## nickel orthotitanate (Ni$_2$TiO$_4$) (Fd$\bar{3}$m, no. 227)
r2SCAN+U results
cell volume per atom: 10.4 Å^3/atom

## SmNi4P2 (P42/mnm, #136)
DFT (r2SCAN) results
remark: 4f moments left out
magnetization M: 0.00 μ_B/atom